Calculated properties

(001)-oriented polar orthorhombic Hf0.5Zr0.5O2 (space group Pca2_1) between short-circuited (110)-oriented molybdenum electrodes, 8 cation planes thick, ordered alloy, bcc Mo strained to fit the film, single domain, polarization counted from cubic fluorite, with Sn in place of all the outermost cations at its top interface, polarized toward the top interface, at the interface that the polarization points away from
functional: r2SCAN+rVV10
remark: not checked against measurements; an interface reacted
interfacial Hf–Mo contact density (Hf in the film, Mo in the electrode): 12.6 per nm²
shortest distance from a film hafnium atom to an electrode molybdenum atom: 2.95 Å
average Hf(film)–Mo(electrode) contact distance: 3.42 Å

Mg1 O1 (space group Fm-3m, No. 225), nearest-neighbor Ga_Mg–Na_Mg pair, charge -1, spin 1/2, about C2v symmetry, nucleus: O with 5 Mg at 2.03 to 2.10 Å and 1 Ga at 2.29 Å, 2.29 Å from the atom with the most spin, mean of 2 alike
functional: DD-PBE0 on HSE06 geometries
remark: this charge is never the stable one
a_iso(¹⁷O): -125 MHz
anisotropic ¹⁷O hyperfine coupling constant b (A∥ = a + 2b): -11.3 MHz
e²qQ/h for ¹⁷O: -0.42 MHz
spin density integrated over the atom's Voronoi cell: 0.081 electrons

O-covered Pd(111) at a coverage of 5.1 O atoms/nm², starting from the clean surface, removal of one surface atom as PdO(g), cell area 0.79 nm²
functional: r2SCAN+rVV10
remark: not checked against measurements; a rebuilt layer, which a real surface needn't reach; an upper bound; its electronic state is in doubt; r2SCAN+rVV10's magnetism here may be an artefact
ΔE_rem (minimum over sites found, any ligands supplied by the surface): 6.14 eV

reactant complex of the gas-phase addition MoO2(acac)2 + BCl3 → MoO(BCl2O)(acac)2Cl, singlet; acac: acetylacetonate
functional: ωB97X-V
total Hirshfeld charge of the reactant 1 fragment: 0.46 e

VN (space group P-6m2), Al migration by the vacancy mechanism, starting from Al on N's site and a vacancy of N, whose lowest pair has Al moved to V's site
functional: r²SCAN
remark: a structure wasn't relaxed in its final electronic state
net Bader charge of the Al atom in the transition state: 2.30 e
μ(Al) at the transition state: 0.01 Bohr magnetons
relaxation volume at the saddle point: 13.4 Å^3
shortest Al–N separation in the transition-state geometry: 1.81 Å
shortest Al–V separation in the transition-state geometry: 2.21 Å

N_O near the a-Al2O3/a-InGaZn4O7 interface, d = 2.3 Å from interface 1 into a-Al2O3, local coordination 4 × Al
functional: HISS
remark: one site in one model; a metastable level in HSE06; includes a wider rearrangement of the stack; not converged with the cell's size; the same calculation in HSE06 missed its lab check
E(+4/+3) − E_V, with E_V of amorphous InGaZn4O7: 2.43 eV

amorphous In-Ga oxide (In:Ga = 1:2), O atom (bonded to 2 In and 1 Ga; 3.83 Å from the defect) at an O vacancy holding one H (charge -1; as H on metal; the missing O was bonded to 2 In and 1 Ga; nearest metals In at 1.9 Å, In at 1.9 Å, Ga at 1.9 Å, In at 3.3 Å and Ga at 3.5 Å)
functional: LAK on r2SCAN geometries
remark: such values missed their lab check; a learned potential made the glass; metals trap two of the electrons, and in HSE06 such forms are almost never as stable as charge +1
C_Q (e²qQ/h) of ¹⁷O: 3.43 MHz

4H-SiC (space group P63mc, No. 186), nearest-neighbor Cl_C–Sc_Si pair, 4H polytype, charge -2, on the C site with 4 Si at 1.88 to 1.90 Å and the Si site with 4 C at 1.88 to 1.89 Å, atom: Cl with 3 Si at 2.12 to 2.57 Å and 1 Sc at 2.31 Å, part of the defect
functional: PBEsol ΔSCF on r2SCAN geometries
remark: such values missed their lab check, which had only other elements
Cl 2p core-level binding energy shift relative to substitutional Cl on the C site in charge state +3: -2.95 eV

otherwise clean AlAs(110) surface, reaction Ga(CH3)2* → GaCH3* + CH3* (decomposition of an adsorbed fragment; the group's CH3 moves to a surface Al atom that is three or more bonds from its site, and its Ga atom bonds to a surface As atom that is two bonds from its site) at two bonded surface atoms (Al-CH3 and As-Ga(CH3)2), surface supercell of 1.36 nm²
functional: r2SCAN+rVV10
transition-state interatomic distance of the C–Al bond made in the reaction: 2.01 Å
transition-state interatomic distance of the Ga–As bond made in the reaction: 3.87 Å
d(Ga–C) at the TS (bond cleaved): 2.91 Å
lower bound on the imaginary frequency of the transition state: 58 cm⁻¹

CHCCCC adsorbed on RuAl(110) exposing both Al and Ru atoms
functional: rev-vdW-DF2
shortest C–Ru bond length between adsorbate and surface: 1.97 Å
shortest C–Al bond length between adsorbate and surface: 2.11 Å
longest carbon-carbon bond length in the adsorbate: 1.42 Å
intramolecular C–H bond length of the adsorbed species: 1.09 Å

Ru-doped 2H-MoS2 (P63/mmc) with 4.17% of Mo sites substituted (7.7×10²⁰ cm⁻³), bulk layered host, neutral dopants in periodic supercell geometry, lattice held at undoped r2SCAN+rVV10 values, site sym. mm2, w/o SOC
functional: HSE06 on r2SCAN+rVV10 geometries
remark: not checked against measurements; another form is close in energy, and other methods may prefer it
energy separation of filled and empty bands in the doped crystal at the calculated k-points: 0.949 eV

Al(CH3)Cl2 adsorbed on the Rh (100) facet
functional: RPBE//rev-vdW-DF2
remark: the same calculation in rev-vdW-DF2 missed its lab check; some starts fell apart, so it may be short-lived
ΔE_ads (negative for stable adsorption): -1.09 eV
formation energy ΔE_f with respect to solid aluminum and gaseous CH4, HCl and H2: -2.51 eV

amorphous phase of In-Ga-Zn-O with 2:1:3 cation stoichiometry, O atom (bonded to 4 Zn; 2.99 Å from the defect) at an O vacancy (charge +2; the missing O was bonded to 1 In, 1 Ga and 2 Zn; nearest metals Zn at 2.1 Å, Zn at 2.3 Å, In at 2.4 Å, Ga at 2.4 Å and Zn at 3.3 Å)
functional: r²SCAN
remark: such values missed their lab check; a learned potential made the glass
C_Q (e²qQ/h) of ¹⁷O: -1.82 MHz
EFG asymmetry parameter η: 0.71

amorphous Ni60Al15C25, melt-quenched, begun with parallel moments
functional: LDA on PBEsol geometries
remark: some light atoms bonded to each other; a learned potential made the glass
average absolute local moment: 0.00 Bohr magnetons
largest magnitude of a site magnetic moment: 0.00 Bohr magnetons

gaseous CF3O, name: trifluoromethoxy radical
functional: binary-encounter-Bethe (BEB) theory on G0W0 levels//ωB97X-D3(BJ)
remark: this method missed its lab check
peak electron-impact TICS: 6.23 Å²

gas-phase oxygen atom transfer reaction Co(CH2CHCH2)(CO)2 + N2O → CoO(CH2CHCH2)(CO)2 + N2
functional: PW6B95-D3(BJ)//ωB97X-D3(BJ) (ωB97X-V for some structures)
remark: the same calculation in ωB97M-V missed its lab check on activation energies; spin-contaminated; a far lower saddle may exist
H(TS) − H(separated reactants) at 298 K on the singlet (S = 0) surface: 122.5 kJ mol⁻¹